r²SCAN with semicore states run on indium gallium oxide (amorphous, 3 In per 1 Ga), O atom (bonded to 3 In and 1 Ga at 1.93 to 2.27 Å), pristine structure from quench run 8 (remark: such values missed their lab check; a learned potential made the glass) finished: ¹⁷O quadrupolar coupling constant C_Q = 1.59 MHz
DD-PBE0 on HSE06 geometries run on θ-aluminum oxide (C2/m), oxygen divacancy (V_O–V_O), charge +1, spin 1/2, on the O site with 3 Al at a mean 1.83 Å and the O site with 3 Al at a mean 1.79 Å, about C1 symmetry, nucleus: Al with 5 O at 1.83 to 1.96 Å, 3.23 Å from the atom with the most spin (remark: this charge is never the stable one) finished: ²⁷Al quadrupolar coupling constant = 7.62 MHz, net spin within the atom's Voronoi cell = 0.054 electrons
HISS run on V_O defect in the interface region of a-ZrO2 on a-SiO2, layer: amorphous ZrO2, distance from interface 2: 3.0 Å, bonded atoms: 4 Zr (remark: one site in one model; one charge is only metastable; the glass itself may hold the carrier; a lower structure may be missing; the same calculation in HSE06 missed its lab check) finished: defect level (+2/+1) above EV of a-ZrO2 = 5.90 eV
r2SCAN run on indium zinc oxide (amorphous, 1 In per 1 Zn), O atom (neighbours Zn at 1.90 Å (which has 4 O), Zn at 1.92 Å (3 O), In at 2.22 Å (5 O), Zn at 2.27 Å (5 O); 3.02 Å from the defect) at interstitial H (charge -1; as H on metal; nearest metals Zn at 1.6 Å, Zn at 1.6 Å, In at 2.9 Å, In at 2.9 Å and In at 3.2 Å) (remark: such values missed their lab check; a learned potential made the glass; usually not the lowest form at this charge; includes a lasting rearrangement of the glass) finished: ¹⁷O quadrupolar coupling constant C_Q = 2.31 MHz, EFG asymmetry parameter η = 0.59